Simulation summary

formula  symmetry  system  experimental value  theory  remark  result
Cs2CdSnCl6  Fm-3m  -  -  DFT-PBEsol  -  computed width of the largest electronic gap close to E_F 1.616 eV; computed energy separation between the highest filled and lowest empty states 1.616 eV
hexagonal boron nitride  -  point defect Fe_B, 1 out of 24  undoped BN (hexagonal, P63/mmc): band gap = 5.8 eV (direct)  r2SCAN+rVV10  -  computed width of the largest electronic gap close to E_F 1.589 eV; computed energy separation between the highest filled and lowest empty states 1.589 eV
Li2H4O2BrI  Pmm2  point defect I_Br^{0}, calculated in a cell of 40 atoms  -  hybrid DFT (HSE06)  -  computed width of the largest electronic gap close to E_F 4.874 eV; computed energy separation between the highest filled and lowest empty states 4.874 eV
platinum dinitride  Pa-3  -  -  SOGGA11-X  -  computed width of the largest electronic gap close to E_F 4.152 eV; computed energy separation between the highest filled and lowest empty states 4.152 eV
Bi4Sb2S2Te7  P1  -  -  HSE06+D3(BJ)  -  computed width of the largest electronic gap close to E_F 0.626 eV; computed energy separation between the highest filled and lowest empty states 0.626 eV
LiNbO3-type MgTiO3  R3c  Ba substituting for Ti, 1 in 14  undoped MgTiO3 (geikielite, R-3): band gap = 3.7 eV  HISS  -  computed width of the largest electronic gap close to E_F 3.073 eV; cell spin magnetic moment 2 μB; highest spin magnetic moment among all atomic sites 0.632 μB
Al5P4Sb  Cm  -  -  hybrid DFT (HSE06)  -  computed width of the largest electronic gap close to E_F 0.572 eV; computed energy separation between the highest filled and lowest empty states 0.572 eV
CdZn7SeTe7  Pm  -  -  DFT (r2SCAN)  -  computed width of the largest electronic gap close to E_F 1.250 eV; computed energy separation between the highest filled and lowest empty states 1.250 eV
MgCd2SeTe2  P3m1  point defect Cl_Te (site 4 of 4), 1 out of 12  -  hybrid DFT (HSE06)  -  computed width of the largest electronic gap close to E_F 1.055 eV; computed energy separation between the highest filled and lowest empty states 0.000 eV
Sr2CuO2At  R-3m  point defect Co_Cu, 1 out of 4  -  hybrid DFT (HSE06)  -  computed width of the largest electronic gap close to E_F 3.085 eV; computed energy separation between the highest filled and lowest empty states 3.085 eV; cell spin magnetic moment 2 μB; highest spin magnetic moment among all atomic sites 1.985 μB
KLiMnCl6  P312  neutral Cl interstitial, 27-atom cell  -  PBEsol+U  doubtful  computed width of the largest electronic gap close to E_F 0.684 eV
potassium manganese trichloride  P-1  point defect Vac_Cl^{0} (site 1 of 3), calculated in a cell of 30 atoms  -  r2SCAN+rVV10  doubtful: the run may have ended in a false, metastable or unconverged electronic or spin state  computed width of the largest electronic gap close to E_F 2.040 eV; computed energy separation between the highest filled and lowest empty states 0.680 eV